MgV2O6 (C2/m), W on V's site | r²SCAN, against HSE06's band edges | defect's donor level, below the conduction-band bottom 0.99 eV | defect's deepest level, from the nearer band edge 0.99 eV | peak of the defect's emission 2.31 eV | defect's classical barrier to capture 1.45 eV
γ-TeO2 (P212121), interstitial Cl | r²SCAN, against HSE06's band edges | defect's donor level, below the conduction-band bottom 3.01 eV | defect's acceptor level, above the valence-band top 1.24 eV | defect's deepest level, from the nearer band edge 1.24 eV
MgSiAsP (I212121), interstitial H | r²SCAN, against HSE06's band edges | defect's donor level, below the conduction-band bottom 0.57 eV | defect's deepest level, from the nearer band edge 0.57 eV | defect's acceptor level, above the valence-band top 1.32 eV | formation energy of interstitial H⁺ at the valence-band top 0.42 eV
orthorhombic Y₃AlO₆ (Cmc2₁), F at an interstitial site | r²SCAN, against HSE06's band edges | defect's donor level, below the conduction-band bottom 4.64 eV | defect's acceptor level, above the valence-band top 1.43 eV
rhombohedral Zn₂Ga₂O₅ (R3m), Cl at an interstitial site | r²SCAN, against HSE06's band edges | defect's donor level, below the conduction-band bottom 0.87 eV | defect's deepest level, from the nearer band edge 0.87 eV | defect's acceptor level, above the valence-band top 2.13 eV
tetragonal ordered Mg₀.₅Zn₀.₅SiAs₂ (I4̄), Si-site Rh | r²SCAN, against HSE06's band edges | defect's donor level, below the conduction-band bottom 1.16 eV | defect's acceptor level, above the valence-band top 1.07 eV | defect's deepest level, from the nearer band edge 0.75 eV
Ti2ON2 (P1), Y on Ti's site | r²SCAN, against HSE06's band edges | defect's donor level, below the conduction-band bottom 1.18 eV | defect's acceptor level, above the valence-band top 0.91 eV | defect's deepest level, from the nearer band edge 0.91 eV
cinnabar (HgS) (P3₂21), Hg-site Au | r²SCAN+rVV10, against HSE06's band edges | defect's donor level, below the conduction-band bottom 1.62 eV | defect's acceptor level, above the valence-band top 0.76 eV | defect's deepest level, from the nearer band edge 0.76 eV
orthorhombic ordered MgSn₀.₅Ge₀.₅N₂ (Pmn2₁), Li at an interstitial site | a hydrogen-like model (on r²SCAN's band mass) (remark: a hydrogen-like estimate) | defect's donor level, below the conduction-band bottom 0.03 eV | defect's deepest level, from the nearer band edge 0.03 eV
In3AlAs4 (P-43m), interstitial Zn | a hydrogen-like model (on r²SCAN+rVV10's band mass) (remark: a hydrogen-like estimate) | defect's donor level, below the conduction-band bottom 0.01 eV | defect's deepest level, from the nearer band edge 0.02 eV
Al2HfO5 (Cmcm), interstitial F | r²SCAN, against HSE06's band edges | defect's donor level, below the conduction-band bottom 5.26 eV | defect's acceptor level, above the valence-band top 1.55 eV | defect's deepest level, from the nearer band edge 1.55 eV
chalcopyrite ZnGeP2 (I-42d), Mn on Ge's site | r²SCAN, against HSE06's band edges | defect's donor level, below the conduction-band bottom 1.69 eV | defect's acceptor level, above the valence-band top 0.67 eV | defect's deepest level, from the nearer band edge 0.73 eV | peak of the defect's emission 1.07 eV | defect's classical barrier to capture 3.22 eV
α-Bi₂Mo₃O₁₂, Bi-site Pd | r²SCAN, against HSE06's band edges | defect's donor level, below the conduction-band bottom 2.83 eV | defect's acceptor level, above the valence-band top 1.39 eV | defect's deepest level, from the nearer band edge 1.39 eV
wurtzite-stannite Cu₂CdGeS₄, Cd-site In | r²SCAN, against HSE06's band edges | defect's donor level, below the conduction-band bottom 0.07 eV | defect's acceptor level, above the valence-band top 1.64 eV | defect's deepest level, from the nearer band edge 0.07 eV
monoclinic Hg₂CdTe₃ (Cc), Ag at an interstitial site | a hydrogen-like model (on r²SCAN+rVV10's band mass) (remark: a hydrogen-like estimate) | defect's donor level, below the conduction-band bottom 0.00 eV | defect's deepest level, from the nearer band edge 0.00 eV
tetragonal MgGeAs₂ (I4̄2d), Mg-site Tl | r²SCAN, against HSE06's band edges | defect's donor level, below the conduction-band bottom 0.11 eV | defect's acceptor level, above the valence-band top 1.47 eV | defect's deepest level, from the nearer band edge 0.11 eV